Computed values

| compound | symmetry | case | method | remark | result | experimental value |
|---|---|---|---|---|---|---|
| rock-salt PbSe | Fm-3m | +1% biaxial strain in the (111) plane | DFT-PBEsol | - | length of lattice vector a 6.122 angstrom; ρ_calc 8.288 g/cm^3; nearest-neighbor distance averaged over all atoms 3.061 angstrom; minimum first-shell coordination distance d_min of Se 3.061 angstrom; first-shell Se bond distance (max.) 3.061 angstrom; strain perpendicular to the (111) plane -1.092 % | unstrained PbSe (rock salt, Fm-3m): a = 6.14 Å (298 K), density 8.26 g/cm³ |
| orthorhombic Ba2SrTi3O9 | Cmmm | uniaxial strain ε = -1.2% along [100] | DFT-r2SCAN | - | cell volume per atom 12.4 Å³/atom | - |
| CrSSe | - | two-dimensional crystal | DFT-PBEsol | - | density of states within about 0.2 eV of the Fermi energy 0.785 states/eV per atom; spin polarization near EF 88.13 %; largest atomic spin magnetic moment 2.177 Bohr magnetons | - |
| w-boron arsenide | - | - | DFT-PBE | - | orientationally averaged effective hole mass (harmonic average) 0.295 m₀ | - |
| trigonal AuCoAs2 | P-3m1 | (10-10) biaxial strain, ε = -1.5% | PET-MAD-S 1.6 (machine-learned potential) | doubtful: the cell's symmetry or starting geometry may have kept it from a lower structure | energy difference ΔE with respect to the unstrained lattice -1.674 meV per atom | - |
| RhCo | R-3m | - | PBE+rVV10L | - | magnetization M 1.12 Bohr magnetons per atom | - |
| trigonal tellurium | - | - | PET-OMat-S+D3(BJ) (machine-learned potential) | - | lowest zone-center optical phonon frequency (negative if imaginary) 83.15 cm^-1 | - |
| orthorhombic CoCuSi2 | Pmc2_1 | (001) biaxial strain, ε = -1% | DFT-PBEsol | - | density of states within about 0.2 eV of the Fermi energy 0.292 states/eV per atom; energy difference ΔE with respect to the unstrained lattice 1.921 meV per atom; ⟨σ∥⟩ (tension positive) -2.760 GPa | - |
| Re3Ir | I4/mmm | +2% biaxial strain in the (001) plane | DFT-PBE | - | density of states within about 0.2 eV of the Fermi energy 0.819 states/eV per atom; average electron speed at the Fermi level 5.311 10⁵ m/s; energy difference ΔE with respect to the unstrained lattice 20.81 meV per atom; ⟨σ∥⟩ (tension positive) 10.69 GPa | - |
| cubic thallium lead iodide | Pm-3m | - | PW91 | - | orientationally averaged effective hole mass (harmonic average) 0.120 m₀ | - |
| manganese metagermanate ilmenite | - | - | DFT-PBEsol | - | theoretical smallest direct gap 1.152 eV | - |
| Ga3AlN4 | Pm | -2.25% biaxial strain in the (001) plane, other dimensions held | PET-OMAD-S (machine-learned potential) | - | energy difference ΔE with respect to the unstrained lattice 16.46 meV per atom; ⟨σ∥⟩ (tension positive) -10.99 GPa | - |
| trigonal TiTa5Al2C4 | P3m1 | - | DFT-PBE | doubtful: it includes the strain energy of another functional's geometry | formation enthalpy -0.64 eV atom⁻¹ | - |
| orthorhombic ordered Hf0.75Zr0.25Se2 | Pmm2 | - | revPBE | doubtful: the gap is so narrow that the bands may be inverted | electron effective mass m* 0.45 m₀ | - |
| trigonal Na2As2SnS6 | P-3 | - | DFT-PBEsol | - | electron effective mass m* 0.37 m₀ | - |
| face-centered cubic palladium | - | - | DFT-PBE | - | maximum phonon frequency at Γ (simulation cell) 208.9 cm^-1 | - |
| Ti3Nb2N5 | R-3m | - | DFT-r2SCAN | - | density of states within about 0.2 eV of the Fermi energy 0.388 states/eV per atom | - |
| hexagonal Sr3CrN3 | P6_3/m | uniaxial strain ε = +1% along [0001] | SevenNet-l3i5 (machine-learned potential) | - | energy difference ΔE with respect to the unstrained lattice 0.124 meV per atom; axial stress under uniaxial loading (tensile positive) 0.166 GPa | - |
| tetragonal TiTaRu2 | P4/mmm | - | AM05 | - | cell volume per atom 14.7 Å³/atom | - |
| trigonal ordered Ga0.5Sc0.5N | P3m1 | keeping the GaAlN2 lattice | DFT-PBEsol | - | theoretical smallest direct gap 3.133 eV | - |
| rhombohedral Sb2SSeTe | R3m | (0001) biaxial strain, ε = -0.75% | PBE+D3(BJ) | - | length of lattice vector a 4.028 angstrom; c lattice constant 28.43 angstrom; ρ_calc 6.014 g/cm^3; nearest-neighbor distance averaged over all atoms 2.849 angstrom; minimum first-shell coordination distance d_min of S 2.704 angstrom; first-shell S bond distance (max.) 2.704 angstrom | - |
| LaYO3 | P3m1 | - | DFT-PBE | doubtful: it includes the strain energy of another functional's geometry | formation enthalpy -3.42 eV atom⁻¹ | - |
| tetragonal BaTiO3 | P4mm | -1% biaxial strain in the (110) plane | DFT-PBEsol | - | theoretical smallest direct gap 2.052 eV | unstrained BaTiO3 (tetragonal, P4mm): smallest direct gap 3.05 eV (single crystal, 298 K, from k^2 extrapolation, optical absorption edge) |
| cubic Li2AuGe | F-43m | uniaxial strain ε = +0.8% along [001] | DFT-PBEsol | - | ρ_calc 8.104 g/cm^3; nearest-neighbor distance averaged over all atoms 2.662 angstrom; minimum first-shell coordination distance d_min of Au 2.662 angstrom; first-shell Au bond distance (max.) 2.662 angstrom; avg. transverse strain εT -0.333 % | - |